Calculated properties

Within ωB97M-V/SMD//B3LYP-D4 with no outer waters, aqueous [Cd(C2H3N3)(H2O)5]²⁺ (octahedral, singlet, ligand bound by 1 ring N, protonated at ring N; ligand, in any protonation state: 1,2,4-triazole) is found to have a WBI(Cd–N_ring) of 0.17, a minimum cadmium–water Wiberg bond index of 0.09 and a max Wiberg BO for Cd–aqua bonds of 0.11.